First-principles data

Task: estimate the hybrid DFT (HSE06) result for the (N_O + V_Al) complex in rhombohedral lanthanum aluminate (R-3c, #167) (in its lowest form at each charge) (remark: rough, as the host's stress is far from linear; the supercell may bias an open shell's anisotropy; it may have changed its form; not checked against measurements).
Answer: defect level E(+2/+1) − E_v, (001) biaxial strain of -2% 1.624 eV

Q: What does hybrid DFT (HSE06) give for the (Be_Si + Ga_Si) complex in 4H-silicon carbide (P63mc, #186) (in its lowest form at each charge) (remark: the spin is unsure; the pair may not be bound; it may have changed its form; not checked against measurements)?
A: The defect level E(-1/-2) − E_v, (001) biaxial strain of -2% is 1.041 eV.

Q: What does hybrid DFT (HSE06) give for Au_Zn in wurtzite zinc oxide (P63mc, #186) (in its lowest form at each charge) (remark: it may have changed its form; not checked against measurements)?
A: The defect level E(+1/0) − E_v, (001) biaxial strain of -2% is 0.781 eV.